Calculated properties

Crystal, Space group, System, Theory, Remark, Result, measured
HfTi2N4, Cmcm, "neutral He interstitial, 42-atom cell, from the pure elements", BEEF-vdW, doubtful: it includes the strain energy of another functional's geometry, ΔEf 3.83 eV, -
Pd8ZnIn2, "C2/m, No. 12", -, r2SCAN, -, unit cell dimension a 14.04 Å; lattice parameter b 4.116 Å; cell parameter along the c axis 6.204 Å; theoretical density 11.06 g/cm³; mean distance to the closest neighbouring atom 2.677 Å; conventional unit cell angle β 106.2 °, -
ordered Mg0.5Cd0.5S, "Pna21, No. 33", "(010) facet, 12.2 Å thick film", WC, -, ionization energy 6.31 eV, -
Ca2MnO4, "Cmce, No. 64", "neutral Mn-site vacancy, 28-atom supercell, referenced to the pure elements", r2SCAN, not the ground state; doubtful: two programs disagree under PBEsol, ΔEf 10.80 eV, -
V3Mo, "Fm-3m, No. 225", "Nb dopant on a Mo site, on 1 of 8 sublattice sites", HSE06, -, energy of substitution 0.57 eV, -
ZnSiSb2, "I-42d, No. 122", -, PBEsol, -, elastic constant C13 42.29 GPa; elastic constant C33 85.33 GPa; elastic constant C44 41.52 GPa; Hill-averaged Poisson ratio 0.262; aggregate compressional wave velocity VP 4.388 km s⁻¹; isotropic aggregate VS 2.492 km s⁻¹, -
L12 Pt3In, Pm-3m, "Y substituting for In, 1 in 8", MACE-MPA-0 (machine-learned potential), -, energy of substitution -2.35 eV, -
CdSnP2 chalcopyrite, -, -, DD-r²SCANH, -, theoretical widest gap in the density of states around EF 1.233 eV; theoretical E_gap (HOMO-LUMO) 1.233 eV, "band gap = 1.17 eV (chalcopyrite, direct, lowest interband transition A)"